First-principles data

A neutral Al vacancy (site 2 of 2) in Sc5Al3 (space group P4/mmm) (32-atom cell, Sc-rich) was studied in GGA-PBEsol, where its defect formation energy equals 1.40 eV.
A neutral selenium-on-cadmium antisite defect (Se$_{\mathrm{Cd}}$) (site 3 of 3) in ordered CdS$_{0.8}$Se$_{0.2}$ (space group R-3m) (30-atom cell, from the pure elements) was studied in GGA-PBEsol, where its defect formation energy equals 1.71 eV.